Computed values

Ca₂AlBiO₆ (space group R3) was studied in MS-PBEl, where its E_f equals -2.23 eV atom⁻¹. Within r²SCAN+rVV10, Sn₂MoS₃Te₃ (space group P3m1) is found to have an E_f of -0.27 eV atom⁻¹. Cu₂TlAlSe₄ (space group I4̄2m) was studied in SCAN, where its E_f equals -0.48 eV atom⁻¹. Within LAK, LaScRhSi₂ (space group I4̄m2) (remark: doubtful: it includes the strain energy of another functional's geometry) is found to have an E_f of -0.91 eV atom⁻¹. InAl₄N₂Sb₃ (space group R3m) was studied in SOGGA11, where its E_f equals 0.02 eV atom⁻¹. Within PBEsol, Nb₄CuSn (space group I422) is found to have an E_f of 0.05 eV atom⁻¹. Zr₂MoWGe₄Si₄ (space group C222) was studied in r2SCAN, where its E_f equals -0.26 eV atom⁻¹. Within mBEEF, V3Cr5 (space group P4/mmm) is found to have an E_f of 0.07 eV atom⁻¹. BaWP₃ (space group C2/m) was studied in r2SCAN, where its E_f equals -0.47 eV atom⁻¹. LaPdGaAl₂ (space group Imm2) was studied in r2SCAN, where its E_f equals -0.75 eV atom⁻¹. Al₂Ga₂Sb₃As (space group P3m1) was studied in r²SCAN+SOC (remark: doubtful: it includes the strain energy of another functional's geometry), where its E_f equals -0.29 eV atom⁻¹. Within r2SCAN, Ag₃Cu (space group Pmm2) is found to have an E_f of 0.10 eV atom⁻¹. In2Al4N3As3 (space group P3m1) was studied in r²SCAN+SOC, where its E_f equals -0.42 eV atom⁻¹. Within PBEsol, Fe2As2O7 (space group C2/m) is found to have an E_f of -1.12 eV atom⁻¹. Ga₃AsSb₂ (space group P6₃mc) was studied in r2SCAN, where its E_f equals -0.26 eV atom⁻¹. Within LDA, TlMgScI2Br4 (space group C2) (remark: doubtful: it relaxed to a cell whose proportions differ from the given one's by over 8%) is found to have an E_f of -1.84 eV atom⁻¹.